DFT results

An In atom (bonded to 6 O; to 5 O without the defect; 2.86 Å from the defect) at an O vacancy holding two H (charge +2; as one H on metal and a hydroxyl; the missing O was bonded to 4 In; nearest metals In at 1.9 Å, In at 2.4 Å, In at 2.5 Å, In at 2.9 Å and Zn at 3.5 Å) in amorphous In-Zn-O with In:Zn = 2:1 was studied in HSE06 on r2SCAN geometries (remark: such values missed their lab check, which had only other elements; a learned potential made the glass), where its C_Q(¹¹⁵In) equals 395 MHz.